{"compound": "ZnMg2Si3N6", "space_group": "Cm, No. 8", "method": "PBE", "shortest nearest-neighbor distance [Å]": 1.649}
{"compound": "Cd4SSeTe2", "space_group": "Cm, No. 8", "method": "PBEsol", "shortest nearest-neighbor distance [Å]": 2.521}
{"compound": "baddeleyite-type TiO2", "method": "PBE", "shortest nearest-neighbor distance [Å]": 1.868}
{"compound": "CoReSi2", "space_group": "P2_1, No. 4", "method": "PBEsol", "shortest nearest-neighbor distance [Å]": 2.292}